Computed values

compound & space group & system & method & remark & result \\
\hline
B2Cr2Ni & Immm & (100) surface plane, 10.6 Å thick film & TM & - & mean density of states in a window of roughly ±0.2 eV centred on E_F 0.742 states/eV per atom \\
strontium selenite & P21/m & (001) surface plane, 18.7 Å thick film & TASK & - & E_vac − E_VBM 5.67 eV \\
Ag3Al2Ga6InLa3 & F222 & - & MACE-MPA-0 (machine-learned potential) & - & transverse elastic wave velocity in the polycrystal 2.384 km s⁻¹; Debye temperature (elastic) 284.7 K \\
Hf3Ni2Si4 & C2/m & Al substituting for Si (3-fold site), 1 in 12 & DFT-r2SCAN & - & substitution energy E_sub 0.54 eV \\
As2BeGe & I-42d & (110) surface plane, 11.4 Å thick film & DFT-HSE06 & - & E_vac − E_VBM 5.43 eV \\
C15 NbCo2 & Fd-3m & Rh substituting for Co, 1 in 16 & DFT-HSE06 & - & mean density of states in a window of roughly ±0.4 eV centred on E_F 0.873 states/eV per atom \\
AlCa4Ga2 & R-3m & neutral Ga_i, 28-atom host supercell, chemical potentials taken from the elemental phases & SCAN+rVV10 & doubtful: it includes the strain energy of another functional's geometry & E_f -1.13 eV \\
NbPdSi & Pnma & (010) surface plane, 9.4 Å thick film & DFT-r2SCAN & - & surface energy per unit area 2.45 J/m^2 \\
Cl6NaRb2Y & Fm-3m & - & DFT-PBEsol & - & V/N 29.5 Å^3/atom \\
AlB2-type zirconium boride & P6/mmm & Na_Zr, dopant: Na, 25% & DFT-r2SCAN & - & mean density of states in a window of roughly ±0.4 eV centred on E_F 0.228 states/eV per atom \\
C7GeSi6Sn2 & R3m & neutral V_Sn (site 1 of 2), periodic cell with 48 atoms & DFT (LDA) & - & mean density of states in a window of roughly ±0.4 eV centred on E_F 0.164 states/eV per atom \\
Al3B4Ca2GaO14 & R3 & - & BEEF-vdW & doubtful: it includes the strain energy of another functional's geometry & formation energy referenced to the R-3c phases of CaAl2B2O7 and CaGa2B2O7 -0.282 meV atom⁻¹ \\
GaMgPd & Pnma & (100) surface plane, 5.8 Å thick film & DFT-HSE06 & - & vacuum work function 3.61 eV \\
BiLa2S & R-3m & Ba_La, 1 of 14 replaced & DFT-r2SCAN & - & unit-cell edge length a 4.471 Å; cell length c 21.81 Å; average distance from the dopant site to its 6 nearest neighbors 3.270 Å; relative change in mean atomic volume 1.679 % \\
Cl2FFeK & P4/mmm & Cs_K, 1 of 6 replaced & r²SCAN+rVV10 & - & total magnetization of the cell 0.000 μ_B; highest spin moment of any atom 3.435 μ_B \\
Cl2HgO2Pb2 & C2/m & (010) surface plane, 9.7 Å thick film & DFT-HSE06 & - & E_vac − E_VBM 6.41 eV \\
Hf2SeTe3 & Pm & sheet, 3 layers & HSE06+D3(BJ) & doubtful & E_vac − E_CBM 4.75 eV \\
ClCsF2 & C2/m & Se_Cl, 1 of 8 replaced & DFT-r2SCAN & - & total magnetization of the cell 1 μ_B; highest spin moment of any atom 0.347 μ_B \\
rhombohedral KNbO3 & R3m & Ni substituting for Nb, 11.1% Ni & mBEEF & doubtful & total magnetization of the cell 1 μ_B \\
MoTi3 & Imma & (110) surface plane, 4.5 Å thick film & PET-OMAD-S (machine-learned potential) & - & surface energy per unit area 1.91 J/m^2 \\
AsGa3InSb3 & Cm & (010) surface plane, 11.0 Å thick film & DFT-r2SCAN & - & surface energy per unit area 0.30 J/m^2 \\
CaPt5Sb & P-1 & - & DFT-HSE06 & - & mean density of states in a window of roughly ±0.4 eV centred on E_F 0.481 states/eV per atom \\
CuIn2Pd9 & P4/mmm & neutral V_In, periodic cell with 24 atoms & HISS & - & mean density of states in a window of roughly ±0.4 eV centred on E_F 0.599 states/eV per atom \\
AsCaMg2P & P3m1 & neutral Ca_i, periodic cell with 30 atoms & BEEF-vdW & doubtful: the moment doesn't fit the electron count, so bands are partly filled on this k-mesh & total magnetization of the cell 0.667 μ_B; highest spin moment of any atom 0.041 μ_B \\